HSE06-D3//r2SCAN+rVV10 predicts that OsCp2 adsorbed on α-cristobalite SiO2(101) with 4.9 single silanols per nm² (coverage 0.61 per nm², intact) (remark: the same calculation in r2SCAN+rVV10 missed its lab check) has an adsorbate binding energy E_b (more negative = stronger binding) of -0.92 eV.
rev-vdW-DF2//r2SCAN+rVV10 gives InMe3 adsorbed on bare Si(100), with buckled dimers (p(2×2)) (coverage 0.85 per nm², intact) (remark: the same calculation in r2SCAN+rVV10 missed its lab check; at best metastable, as a reacted form is lower in r2SCAN+rVV10) an adsorbate binding energy E_b (more negative = stronger binding) of -0.64 eV.
ωB97M-V//r2SCAN+rVV10 gives WCp2H2 adsorbed on hydroxylated α-Al2O3(0001), with 15.3 bridging OH per nm² (coverage 0.73 per nm², intact) (remark: not checked against measurements) an adsorbate binding energy E_b (more negative = stronger binding) of -1.01 eV.
RPBE//rev-vdW-DF2 predicts that CH3I/NiSi2(111) (Si-terminated) (remark: the same calculation in rev-vdW-DF2 missed its lab check) has an adsorption energy ΔE_ads (exothermic negative) of 0.10 eV and a ΔE_f (vs. CH4(g), HI(g), H2(g)) of 0.84 eV.